Simulation summary

r²SCAN predicts that Ag1 Ca5 Cu2 in I4/mcm, no. 140 has a volume-normalized absorption cross section of a small nanosphere in water (400–700 nm) of 50 μm²/μm³ and a volume-normalized absorption cross section of a small nanosphere in water (700–1350 nm) of 4.5 μm²/μm³.
r²SCAN predicts that Mo1 Ta1 Ti4 in C2/m, no. 12 has a stiffness matrix element C44 of 42.8 GPa, a stiffness matrix element C55 of 55.7 GPa, a stiffness matrix element C66 of 57.5 GPa, a stiffness matrix element C15 of -3.6 GPa, a stiffness matrix element C25 of -4.4 GPa and a stiffness matrix element C35 of -8.3 GPa.